First-principles data

- BaZn3Ga (space group I4mm): BEEF-vdW density of states within about 0.2 eV of the Fermi energy 0.605 states/eV per atom
- (100) ordered In0.8Ga0.2P surface (space group #119), 6.1 Å thin film: HSEsol ionization energy 5.62 eV
- ordered Ge2.5Si4.5C (space group #25): BEEF-vdW density of states within about 0.4 eV of the Fermi energy 0.037 states/eV per atom
- L12 TiRh3, point defect Al_Ti, on 1 of 8 sublattice sites: r2SCAN+SOC (remark: doubtful: it includes the strain energy of another functional's geometry) ΔE_sub 0.65 eV
- BiSb3S3Te3, point defect Sn_Bi in a sheet, on 1 of 4 sublattice sites: HSE calculated largest eigenvalue gap in the neighborhood of the Fermi level 0.426 eV, calculated ε(lowest unoccupied) − ε(highest occupied) 0.189 eV, total spin moment m_s of the cell 1 μ_B, largest on-site spin moment 0.185 μ_B
- (11-20) Ti3TaAl2C2 surface (space group #156), 7.6 Å thin film: SG4 density of states within about 0.2 eV of the Fermi energy 0.684 states/eV per atom
- CoNiCu3Al5 (space group #99): r²SCAN net magnetic moment μ 0.07 μ_B/atom
- orthorhombic BeSiN2: DSH calculated largest eigenvalue gap in the neighborhood of the Fermi level 7.514 eV, calculated ε(lowest unoccupied) − ε(highest occupied) 7.514 eV
- MnNiZn6 (space group P4/mmm), neutral Zn vacancy (site 2 of 2), 32-atom cell, from the pure elements: LDA (remark: doubtful: it includes the strain energy of another functional's geometry) formation energy E_f 2.05 eV
- K4InBrCl4 (space group #8): vdW-DF2 (remark: doubtful) effective mass of electrons 0.68 m0
- Ti4AlC3 (space group #194), point defect B_C (site 1 of 2), 16.7% B substitution: AM05 density of states within about 0.4 eV of the Fermi energy 0.387 states/eV per atom
- BaMg2P2O8 (space group #148): LDA calculated largest eigenvalue gap in the neighborhood of the Fermi level 5.437 eV, calculated ε(lowest unoccupied) − ε(highest occupied) 5.437 eV